[r²SCAN] AlGa2PtPd [P3m1]: shear modulus G = 55 GPa, Young's modulus = 148 GPa
[r2SCAN+rVV10] Cs3C14(0001) slab [R-3]: vacuum work function = 2.32 eV
[DD-RSH-CAM with spin-orbit coupling] ordered Ge0.25Si0.75C [I-42m]: offset of the lowest direct gap above the band gap calculated with DD-RSH-CAM = 0.04 eV
[HSE] TaNdO4 [P21/c] (remark: 4f levels left out): calculated direct gap Eg^dir = 4.30 eV
[r2SCAN+U] InMn7Ag7SmF48 [P1] (remark: 4f levels left out): calculated bandgap = 0.72 eV
[r²SCAN] MgLi4O3 [R-3m]: E_f = -2.21 eV atom⁻¹
[r2SCAN+rVV10] MgGe4Te2 [R-3m]: E_f = -0.24 eV atom⁻¹
[r2SCAN+rVV10] In9RbAs8Te2 [P42/mmc]: cell volume per atom = 29.9 Å^3/atom
[G0W0 with spin-orbit coupling] Al2BeGeN4 [Pc]: calculated bandgap = 5.93 eV
[r2SCAN+rVV10] InZn2Cl5 [Fd-3m]: net spin moment = 0.00 μB/atom
[r²SCAN] CaSiB2O6 [R-3]: mean LO-phonon energy ELO = 85 meV
[r2SCAN+rVV10] AlSbSi2As8Te6 [R3]: density = 4.83 g/cm^3, energy relative to competing phases = 22 meV per atom, cohesive energy = 3.20 eV atom⁻¹
[r²SCAN] Zn3Mg2Li [P63/mmc], face: (0 0 1): area fraction of {0001} facets in the Wulff shape = 4 %
[r²SCAN] Ta2Fe3AlSb [R3m], (0001) surface, no spin (remark: may be polar): surface energy σ = 1.71 J/m²
[r²SCAN] VAuO3 [Imma]: cell volume per atom = 16.8 Å^3/atom
[r2SCANh] NaLi5Cu4Be5Sn4SiS20 [I-4]: density = 3.28 g/cm^3, energy relative to competing phases = 25 meV per atom